With RPBE, we obtain for H segregant at the Ti-terminated Ru(0001)/TiN(111) coincidence interface (solute coverage 1 atom per 1.01 nm², 16:13 coincidence cell, 13.9° rotation, TiN strained 0.3% and 0.3%) (remark: the same calculation in r2SCAN missed its lab check; an idealized interface, with no sites tried inside the TiN; the conductor would break within itself first) a Rice-Wang change in work of separation per solute atom, solute on the Ru fracture surface (negative if embrittling) of -0.43 eV.
Calculations on Ba-substituted polar orthorhombic HfO2 with Ba on 3.12% of cation sites and 1.56% of the O sites vacant to compensate it ((111)-oriented film at +2% biaxial strain, single Hf31BaO63 special quasirandom structure) with r2SCAN+rVV10 yield a density of 10.135 g/cm^3 and an effective polar-mode frequency of 282 cm-1.